| Compound | Case | Method | Remark | Result |
|---|---|---|---|---|
| amorphous In-Ga-Zn oxide (In:Ga:Zn = 1:3:2) | Zn atom (neighbours O at 1.91, 1.94, 1.97 and 2.07 Å; nearest metal Zn at 2.81 Å; 4.31 Å from the defect) at an O vacancy (charge +1; the missing O was bonded to 2 Ga and 1 Zn; nearest metals Ga at 1.7 Å, Zn at 2.9 Å, Ga at 3.0 Å, Ga at 3.1 Å and Ga at 3.3 Å) | r²SCAN | a learned potential made the glass; this form is never the stable one in HSE06 | Ns↑ − Ns↓ in the atom's PAW sphere 0.003 electrons; p-orbital spin population in the atom's PAW sphere 0.002 electrons; l = 2 spin population in the atom's PAW augmentation sphere 0.001 electrons |
| 4H-SiC | silicon vacancy adjacent to nitrogen substituting for carbon, 4H polytype, charge 0, spin 3/2, on the hexagonal site of C and the quasi-cubic site of Si, about Cs symmetry, nucleus: C with 4 Si at 1.88 to 1.90 Å, 2.92 Å from the atom with the most spin, mean of 3 alike | PBEsol on HSE06 geometries | a state with opposed spins is lower; not HSE06's ground state | isotropic HFCC for ¹³C 6.08 MHz; ¹³C anisotropic hyperfine parameter b (A∥ = a + 2b) 1.86 MHz; Voronoi atomic spin population ρ 0.053 electrons |
| InGaZnO₄ (amorphous, quench rate = 270 K/ps) | O atom (neighbours Ga at 1.87 Å (which has 5 O), In at 2.05 Å (5 O), In at 2.14 Å (6 O); 1.94 Å from the defect) at an O vacancy (charge +2; the missing O was bonded to 3 In; nearest metals In at 2.3 Å, In at 2.5 Å, In at 2.7 Å, In at 3.2 Å and Ga at 3.5 Å), 1 eV broadening, energy scale calibrated to ZnO's measured peak | r²SCAN with half a core hole | not checked against measurements; a learned potential made the glass | O K-edge absorption cross section at the 1st of 3 peaks 0.92 Mb; maximum cross-section σ_max of O K-edge absorption peak 2 of 3 1.13 Mb; O K-edge XANES peak cross-section (peak 3 of 3) 0.47 Mb |
| β-Si₃N₄ | hydrogen interstitial defect adjacent to boron substituting for silicon, in its lowest form at each charge | DD-r²SCAN | the pair may not be bound; not checked against measurements | relaxation volume at charge -2, Fermi level at the top of the valence band -0.3 Å3; V_rel (q = -2, EF = CBM) -4.8 Å3; linear strain dependence of the formation energy under in-plane biaxial tension on (001), defect charge -2, Fermi level pinned at the valence band edge -91 meV/%; dE_f/dε for uniaxial stress ∥ [100] (ε > 0 in tension, q = -2, EF = E_VBM, min. over orientations) -79 meV/%; maximum strain derivative of the defect formation energy over orientations, uniaxial tension along [100], charge state -2, Fermi level at the VBM 8 meV/% |